First-principles data

Formula; Symmetry; Functional; net magnetic moment μ [Bohr magnetons per atom]
Y5PtBi2; Pnma; r²SCAN+rVV10; 0.1
NiAs-type manganese monoselenide; P6₃/mmc; r2SCAN meta-GGA; 0.0
orthorhombic Rh₂CoMn₃As₃; Amm2; r2SCAN meta-GGA; 1.2
KV(CO3)2; P-1; r²SCAN+U; 0.0
rhombohedral BaFe₂Nb₂P₆O₂₄; R3; r²SCAN+U; 0.0
orthorhombic Fe₅V₃Ti₄; Amm2; r2SCAN meta-GGA; 0.4
tetragonal RhCoFe₂N; P4/mmm; r2SCAN meta-GGA; 1.7
monoclinic Al₉Fe₃Ca₂; C2/c; r2SCAN meta-GGA; 0.1
monoclinic Ru₂VNbSb₂; Pm; r2SCAN meta-GGA; 0.0
orthorhombic iron monouranate (FeUO₄); Pca2₁; r²SCAN+U; 0.0
YB12H12; C2/c; r2SCAN meta-GGA; 0.0
tetragonal Rh₄MnCa₂As₃; P4̄m2; r2SCAN meta-GGA; 0.0
pyrite-type rhodium(IV) oxide; -; r2SCAN meta-GGA; 0.3
monoclinic OsNaAsO₆; C2; r2SCAN meta-GGA; 0.0
monoclinic NpCu₂Sr₂S₅; C2/m; r2SCAN meta-GGA; 0.0
cubic rubidium trichloromanganate (RbMnCl₃); Pm3̄m; r²SCAN+U; 0.0
Mg3Co2Si; Fd-3m; r2SCAN meta-GGA; 0.0
hexagonal In₃FeY₃Ge₂; P6̄2m; r2SCAN meta-GGA; 0.0
orthorhombic GaFe₁₄Cr; Cmmm; r2SCAN meta-GGA; 2.1
rhombohedral W₄V₉; R3̄m; r2SCAN meta-GGA; 0.0
monoclinic MoPbBr₆; C2/m; r²SCAN+U+rVV10; 0.0
monoclinic V₂HfNa₃S₆; C2/m; r2SCAN meta-GGA; 0.0
tetragonal Pt₂Ni; I4/mmm; r2SCAN meta-GGA; 0.6
tetragonal Pd₁₂FeY₃; P4/mmm; r2SCAN meta-GGA; 0.0